Calculated properties

HSE03 run on Ga2Ni2Sn (P-3m1), under biaxial strain of -4.5% in the (0001) plane finished: lowest q = 0 optical phonon frequency ν_opt (minus sign if imaginary) = 132.4 cm^-1
vdW-DF-cx run on Al2CuPd4Zn (Cmmm) (remark: doubtful: it includes the strain energy of another functional's geometry) finished: E_form = -0.71 eV/atom
HSE06 run on Ca2InN4P (Pmn21) (remark: doubtful: it includes the strain energy of another functional's geometry) finished: E_form = -0.72 eV/atom
rev-vdW-DF2 run on In5Sr (P6/mmm), sheared by +2.25% between the [11-20] and [0001] axes finished: electronic density of states near the Fermi level (within about 0.2 eV) = 0.495 states/eV per atom
HSE06 run on Cd2Mn3Ti6Tl (Cmmm) finished: E_form = 0.20 eV/atom
PBEsol run on InGaAl2N4 (R-3m), +2% biaxial strain in the (0001) plane finished: calculated minimum direct band gap = 2.108 eV
PBEsol run on ordered Sr0.75Ca0.25O (Pm-3m), under uniaxial strain of +1% in the [001] direction (remark: without LO-TO splitting) finished: highest optical phonon frequency at Γ = 340 cm^-1
r2SCAN run on MoSe3 (Im-3) finished: crystallographic density Dx = 6.295 g/cc, average nearest-neighbor distance = 2.487 Å, unit-cell parameter a = 8.889 Å, average distance between Mo and its 6 nearest neighbours = 2.487 Å